compound  space group  case  method  remark  result
rutile (TiO2)  -  Mo_Ti, charge 0, spin 1, about C2h symmetry, nucleus: Ti with 6 O at 1.93 to 2.00 Å, 3.59 Å from the atom with the most spin, mean of 2 alike  DD-PBE0 on HSE06 geometries  hardly checked against measurements for such a metal  ⁴⁷Ti Fermi contact term a_iso -1.98 MHz; ⁴⁷Ti anisotropic hyperfine coupling b (A∥ = a + 2b) -0.33 MHz
monoclinic HfO2  -  nearest-neighbor Sn_Hf–Ti_Hf pair, charge -1, spin 1/2, about C1 symmetry, nucleus: Ti with 7 O at 2.02 to 2.28 Å, part of the defect and with the most spin  PBEsol on HSE06 geometries  transition-metal guests' couplings missed their lab check; much of the isotropic part may be the PAW potential's error; the orbital term is left out, and may be large  ⁴⁷Ti Fermi contact term a_iso 30.3 MHz
tetragonal SrTiO3  I4/mcm  Cd on Ti's site, charge -1, spin 1/2, about C1 symmetry, nucleus: Ti with 6 O at 1.87 to 2.05 Å, 2.02 Å from the atom with the most spin  DD-PBE0 on HSE06 geometries  this charge is never the stable one; some of the distortion may be the host's own  ⁴⁷Ti Fermi contact term a_iso 4.10 MHz; ⁴⁷Ti anisotropic hyperfine coupling b (A∥ = a + 2b) 0.15 MHz; quadrupole coupling constant eQV_zz/h for titanium-47 -26.3 MHz; Voronoi spin population of the atom -0.027 electrons
MgO  -  nearest-neighbor Ti_Mg–V_Mg pair, charge +1, spin 1/2, about Cs symmetry, nucleus: Ti with 6 O at 1.87 to 2.11 Å, part of the defect, 4.57 Å from the atom with the most spin  DD-PBE0 on HSE06 geometries  transition-metal guests' couplings missed their lab check; HSE06, which gave the structure, may spread the hole too far  ⁴⁷Ti Fermi contact term a_iso -0.01 MHz; ⁴⁷Ti anisotropic hyperfine coupling b (A∥ = a + 2b) -0.04 MHz